Calculated properties

formula  symmetry  method  density [g/cm^3]  energy relative to competing phases [meV atom⁻¹]  E_coh per atom [eV per atom]  DOS at EF [per eV per atom]
Nb8Re  I4/mmm  r²SCAN  9.76  11  6.61  1.14